DFT results

crystal  space group  case  method  remark  result
Cr3Ru5B2  P4/mbm  -  PBE  -  magnetic moment 0.4 μB/atom
MgSc2Ir  #123  -  OFR2  -  DOS within ~0.2 eV of E_F 0.578 states/eV per atom; Fermi-surface average of v_F 3.998 10⁵ m/s
C17H10N5O8Te4  #2  -  DD-r2SCANH  doubtful: the k-mesh, or the interpolation on it, may be too coarse  calculated bandgap 1.4 eV
Si2H2Cl4  #14  at the lattice parameters of Ge2H2Cl4  GW (G₀W₀@r2SCAN)  -  calculated bandgap 7.4 eV
FeCoPtNi  Pmmm  +1% biaxial strain in the (001) plane  EAM (force field)  -  strain energy per atom 0.816 meV atom⁻¹; ⟨σ_∥⟩ (tension positive) 1.061 GPa
Co2Ga2Se5  #164  at p = 1.5 GPa  rVV10  doubtful  DOS within ~0.2 eV of E_F 0.272 states/eV per atom
molybdenum monoboride (MoB)  #141  at p = 4 GPa  HSE06  -  DOS within ~0.2 eV of E_F 0.266 states/eV per atom
AuAgGe4P4  P2/c  -  PBEsol  -  formation energy from the elements 0.1 eV atom⁻¹